Computed values

PBE run on lanthanum titanium silicide LaTiSi (space group I4/mmm) finished: enthalpy of formation = -0.55 eV per atom